{"compound": "CdSb4Te7", "space_group": "P-3m1", "method": "optB86b-vdW", "density [g/cm³]": 6.50, "states at Fermi level [per eV per atom]": 0.00}
{"compound": "tetragonal K2TlPaTe4", "space_group": "I-42m, No. 121", "method": "r²SCAN+rVV10", "density [g/cm³]": 5.67, "cohesive energy [eV/atom]": 3.47}